Calculated properties

crystal	space group	method	remark	result
cubic ordered Cd<sub>0.25</sub>Zn<sub>0.75</sub>Te	P-43m, cubic	r²SCAN and r²SCAN+rVV10	signs depend on the cell's orientation	linear electrooptic coefficient r41 (ionic term) -0.30 pm/V
melilite-type strontium zinc silicate	-	r2SCAN meta-GGA	signs depend on the cell's orientation	linear electrooptic coefficient r41 (ionic term) 0.48 pm/V; linear electrooptic coefficient r63 (ionic term) 0.16 pm/V